NaLiTaNbO6 [R3], 2 + 2 superlattice by MACE-MPA-0 (machine-learned potential) → formation energy -2.71 eV per atom
tetragonal NaAgIn2Se4 [I-4], 1 + 1 superlattice by PET-OMat-S+D3(BJ) (machine-learned potential) → formation energy -0.56 eV per atom
tetragonal TaTiCo4Al2 [P4/mmm], 1 + 1 superlattice by LDA (remark: doubtful: it includes the strain energy of another functional's geometry) → formation energy -0.47 eV per atom
cubic BeFeCoSi [F-43m] by PBEsol → formation energy -0.60 eV per atom
orthorhombic Hf2SiGeO8 [Cmmm], 1 + 1 superlattice by RPBE (remark: doubtful: it includes the strain energy of another functional's geometry) → formation energy -2.42 eV per atom
orthorhombic In4P2SbAs [Pmm2], 2 + 2 superlattice by PBEsol → formation energy -0.14 eV per atom
cubic TiWCo4 [F-43m] by r2SCAN (remark: doubtful: it includes the strain energy of another functional's geometry) → formation energy -0.03 eV per atom
orthorhombic Cu4CoNiSn2 [Amm2], 1 + 1 superlattice by r2SCAN (remark: doubtful: it includes the strain energy of another functional's geometry) → formation energy 0.06 eV per atom